Simulation summary

MgGeO₃(110) contacted by NbP(103); r2SCAN+rVV10 with HSE06 band edges (remark: this method failed a lab check: a barrier's change between two metals on one substrate); n-type SBH 0.70 eV; p-type SBH 3.89 eV
PtCoO₂ deposited on H-terminated diamond(100); r2SCAN with HSE06 band edges (remark: this method failed its lab check); n-type SBH 4.89 eV; p-type SBH 0.40 eV
a-Ge₀.₉Si₀.₁O₁.₇₁N₀.₁₉ deposited on GaN; r2SCAN with hybrid band edges (remark: a learned potential made the glass; this method failed a lab check: barrier for electrons); electron barrier height 1.049 eV
a-La₀.₇B₀.₃O₁.₅ deposited on GaAs; r2SCAN with hybrid band edges (remark: a learned potential made the glass; this method failed its lab check); electron barrier height 2.252 eV; hole barrier height 2.517 eV
YGa₂ deposited on O-terminated diamond(100); r2SCAN with HSE06 band edges (remark: this method failed its lab check); n-type SBH 4.03 eV; p-type SBH 1.27 eV
V₃Si deposited on InAlAs₂(001); r2SCAN with HSE06 band edges (remark: this method failed a lab check: a barrier's change between two contacts on one III–V crystal; this method failed a lab check: a barrier's change between two nitrides or other such compounds on Si or Ge); n-type SBH 0.68 eV; p-type SBH 0.68 eV
VSi2 on BP(001); r2SCAN with HSE06 band edges (remark: this method failed a lab check: a barrier's change between two contacts on one III–V crystal; this method failed a lab check: a barrier's change between two nitrides or other such compounds on Si or Ge); n-type SBH 1.10 eV; p-type SBH 0.84 eV
TiPt₃ deposited on Cd₂SeTe(001); r2SCAN with HSE06 band edges (remark: this method failed its lab check); n-type SBH 0.21 eV; p-type SBH 0.89 eV
BaSi6 on SiGe(001); r2SCAN with HSE06 band edges; n-type SBH 0.98 eV; p-type SBH 0.05 eV
NiB deposited on 3C-SiC(110); r2SCAN with HSE06 band edges (remark: this method failed its lab check); n-type SBH 0.62 eV; p-type SBH 1.60 eV
single-layer PtSe₂ contacted by NiSi₂(110); r2SCAN+rVV10 with HSE06 band edges (remark: this method failed a lab check: a barrier's change between two contacts, against spectra); n-type SBH 0.792 eV; p-type SBH 0.949 eV
Cmcm ZrSi2(001) on P3121 GeO2(10-10); r2SCAN+rVV10 with HSE06 band edges (remark: this method failed a lab check: a barrier's change between two metals on one substrate); n-type SBH 0.43 eV; p-type SBH 5.00 eV
ZrSi deposited on Si(110); r2SCAN with HSE06 band edges (remark: this method failed its lab check); n-type SBH 0.29 eV; p-type SBH 0.82 eV
MgAg on α-Ga2O3(0001); r2SCAN with HSE06 band edges (remark: this method failed its lab check); n-type SBH -0.01 eV; p-type SBH 4.64 eV
interface between Ni(001) and MgSiN₂(100); r2SCAN+rVV10 with HSE06 band edges; n-type SBH 3.27 eV
Fm-3m Al(100) on Fd-3m CoCr2O4(110); r2SCAN+rVV10 with HSE06 band edges (remark: this method failed a lab check: a barrier's change between two metals on one substrate); n-type SBH 1.56 eV; p-type SBH 2.30 eV
V deposited on H-terminated diamond(100); r2SCAN with HSE06 band edges (remark: this method failed its lab check); n-type SBH 4.91 eV; p-type SBH 0.39 eV
MoSi2 on Si(001), with segregated W; r2SCAN with HSE06 band edges (remark: this method failed its lab check); n-type SBH 0.63 eV; p-type SBH 0.48 eV
Fm-3m Ag(111) on P-3m1 Pd3P2S8(0001); r2SCAN+rVV10 with HSE06 band edges (remark: this method failed a lab check: a barrier's change between two metals on one substrate); n-type SBH 0.40 eV; p-type SBH 2.12 eV
Y₅Sn₃ deposited on Si(111); r2SCAN with HSE06 band edges (remark: this method failed its lab check); n-type SBH 0.37 eV; p-type SBH 0.75 eV
SnO₂(100) contacted by LaSe(100); r2SCAN+rVV10 with HSE06 band edges (remark: this method failed a lab check: a barrier's change between two metals on one substrate); n-type SBH -0.78 eV; p-type SBH 3.63 eV
Au(111) on WO3(−101) (monoclinic tungsten trioxide structure); r2SCAN+rVV10 with HSE06 band edges; n-type SBH 0.12 eV
single-layer PtSe₂ contacted by TaS₂; r2SCAN+rVV10 with HSE06 band edges (remark: this method failed a lab check: a barrier's change between two contacts, against spectra); n-type SBH 1.589 eV; p-type SBH 0.152 eV
V₃Ir deposited on diamond(110); r2SCAN with HSE06 band edges (remark: this method failed its lab check); n-type SBH 4.13 eV; p-type SBH 1.17 eV